Simulation summary

## Ga-site-doped GaN (P63mc, [Y]/([Y]+[Ga]) = 6.25%, N_Y = 2.7×10²¹ cm⁻³), periodic array of neutral dopants, at the undoped r2SCAN lattice, no spin-orbit coupling
LAK on r2SCAN geometries results
remark: not checked against measurements
mean energy of the Y d level in the conduction band (above the valence band edge): 6.01 eV
bottom of the Y d level in the conduction band (above the valence band edge): 5.11 eV
top of the Y d level in the conduction band (above the valence band edge): 7.22 eV
filling of the Y d level in the conduction band: 0.0 %
share on Y of the Y d level in the conduction band: 37 %